First-principles data

HSE06 on r2SCAN geometries gives SiGe (F-43m) with P replacing 3.7% of the Ge atoms (8.7×10²⁰ cm⁻³) (atomically ordered alloy, neutral dopants on a regular lattice, r2SCAN cell of the dopant-free crystal, SOC off) (remark: not checked against measurements) an E$_{F}$ − E$_{C}$ (rigid-band approximation, undoped host at the same electron concentration) of 0.269 eV and a D(E$_{F}$) for rigid bands of the pure host at matched electron density of 5.2e+21 per eV per cm³.
LAK on r2SCAN geometries predicts that the 4H polytype of SiC (P6₃mc) in which arsenic occupies 1.56% of the carbon sites (7.6×10²⁰ dopants per cm³) (neutral dopant in a periodic supercell, hexagonal site with 4 Si neighbors, undoped r2SCAN lattice parameters, 3m site symmetry, without SOC) (remark: not checked against measurements; another form is close in energy, and other methods may prefer it) has a Fermi energy measured from the bottom of the conduction band in the dopant-free host with as many added electrons and a uniform neutralizing background of 0.285 eV.
HSE06 on r2SCAN geometries predicts that 3C-SiC (space group F-43m) doped with 1.5×10²¹ cm⁻³ Sb occupying 3.12% of the C sites (periodically doped with neutral impurities, r2SCAN cell parameters from before doping, excluding SOC) (remark: not checked against measurements) has an E$_{F}$ − E$_{C}$ (rigid-band approximation, undoped host at the same electron concentration) of 0.658 eV and a D(E$_{F}$) for rigid bands of the pure host at matched electron density of 3.9e+21 per eV per cm³.
TASK on r2SCAN geometries gives ZnO:Al (P63mc, [Al] = 1.2×10²¹ cm⁻³, 2.78% of Zn sites) (periodically doped with neutral impurities, r2SCAN cell parameters from before doping, excluding SOC) (remark: not checked against measurements) a Fermi level position above the CBM of 1.132 eV.
HSE06 on r2SCAN geometries gives Si3Ge (P-4m2) with Bi on 4.17% of the Si sites (1.5×10²¹ cm⁻³) (ordered alloy, periodic array of neutral dopants, site beside 2 Si and 2 Ge, at the undoped r2SCAN lattice, site symmetry mm2, no spin-orbit coupling) (remark: not checked against measurements; another form is close in energy, and other methods may prefer it; the sampled k-points may miss some valleys) a Fermi level position above the CBM of 0.463 eV.
LAK on r2SCAN geometries gives GaN:S (P63mc, [S] = 1.2×10²¹ cm⁻³, 2.78% of N sites) (periodically doped with neutral impurities, r2SCAN cell parameters from before doping, excluding SOC) (remark: not checked against measurements) a Fermi energy measured from the bottom of the conduction band in the dopant-free host with as many added electrons and a uniform neutralizing background of 1.304 eV.
TASK on r2SCAN geometries predicts that the 4H polytype of SiC (P6₃mc) in which antimony occupies 1.56% of the silicon sites (7.6×10²⁰ dopants per cm³) (neutral dopant in a periodic supercell, hexagonal site with 4 C neighbors, undoped r2SCAN lattice parameters, 3m site symmetry, without SOC) (remark: not checked against measurements; another form is close in energy, and other methods may prefer it) has a Fermi level position above the CBM of 0.327 eV.
r²SCAN gives SiGe (F-43m) with Bi replacing 0.926% of the Ge atoms (2.2×10²⁰ cm⁻³) (atomically ordered alloy, neutral dopants on a regular lattice, r2SCAN cell of the dopant-free crystal, SOC off) (remark: not checked against measurements) a Fermi energy measured from the bottom of the conduction band in the dopant-free host with as many added electrons and a uniform neutralizing background of 0.105 eV.